Calculated properties

Sn3TeS2 [P-3m1, trigonal] was studied in vdW-DF3-opt2, where its net magnetic moment μ equals 0.00 μB/atom.
SnSb2Te3 [P-3m1, trigonal] was studied in r2SCAN+rVV10, where its net magnetic moment μ equals 0.00 μB/atom.
Within r²SCAN, Ti2TaC3 [C2/c, monoclinic] is found to have a net magnetic moment μ of 0.00 μB/atom.
Within r²SCAN, PaPt3 [P63/mmc, hexagonal] is found to have a net magnetic moment μ of 0.00 μB/atom.
Within HSE06, In2VO5 [Pnma] (remark: the magnetic order is undecided) is found to have a net magnetic moment μ of 0.12 μB/atom.
Within r2SCAN+rVV10, SbTe2Se6 [C2/m, monoclinic] is found to have a net magnetic moment μ of 0.00 μB/atom.
Within r²SCAN, Rb2BaTa2O7 [I4/mmm, tetragonal] is found to have a net magnetic moment μ of 0.00 μB/atom.
Within r2SCAN+rVV10, Zn2Ta2VO8 [C2/c, monoclinic] is found to have a net magnetic moment μ of 0.00 μB/atom.